adsorbate-free W(110) surface, ordered monolayer of the thiol C4H10S (R-SH → RS* + ½ H2, R = butyl), molecular coverage 4.72 nm⁻², 1 per periodic cell
functional: optB88-vdW on rev-vdW-DF2 geometries
remark: not checked against measurements; noisy by about 0.05 eV
substrate work function before coating: 5.07 eV

adsorbate-free Cu(100) surface, ordered monolayer of the carboxylic acid C11H5F17O2 (R-COOH → RCOO* + ½ H2, R = 1H,1H,2H,2H-perfluorodecyl), molecular coverage 2.25 nm⁻², 1 per periodic cell
functional: optB88-vdW on rev-vdW-DF2 geometries
remark: not checked against measurements; noisy by about 0.05 eV
substrate work function before coating: 4.85 eV

adsorbate-free Ag(111) surface, ordered monolayer of the thiol C4H10S (R-SH → RS* + ½ H2, R = butyl), molecular coverage 3.97 nm⁻², 2 per periodic cell
functional: BEEF-vdW on rev-vdW-DF2 geometries
remark: not checked against measurements
substrate work function before coating: 4.67 eV

adsorbate-free Au(111) surface, ordered monolayer of the phosphonic acid C4H11O3P (R-PO(OH)2 → RPO3H* + ½ H2, R = butyl), molecular coverage 4.58 nm⁻², 1 per periodic cell
functional: optB88-vdW on rev-vdW-DF2 geometries
remark: not checked against measurements; noisy by about 0.05 eV; without the herringbone reconstruction
substrate work function before coating: 5.46 eV

adsorbate-free Mo(110) surface, ordered monolayer of the amine C4H11N (R-NH2 → RNH2*, R = butyl), molecular coverage 4.77 nm⁻², 1 per periodic cell
functional: optB88-vdW on rev-vdW-DF2 geometries
remark: not checked against measurements; noisy by about 0.05 eV
substrate work function before coating: 4.84 eV

adsorbate-free Ir(111) surface, ordered monolayer of the phosphonic acid C12H27O3P (R-PO(OH)2 → RPO3H* + ½ H2, R = dodecyl), molecular coverage 3.93 nm⁻², 1 per periodic cell
functional: optB88-vdW on rev-vdW-DF2 geometries
remark: not checked against measurements; noisy by about 0.05 eV
substrate work function before coating: 5.77 eV

adsorbate-free Ru(0001) surface, ordered monolayer of the thiol C2H6S (R-SH → RS* + ½ H2, R = ethyl), molecular coverage 4.54 nm⁻², 2 per periodic cell
functional: optB88-vdW on rev-vdW-DF2 geometries
remark: not checked against measurements; noisy by about 0.05 eV
substrate work function before coating: 5.32 eV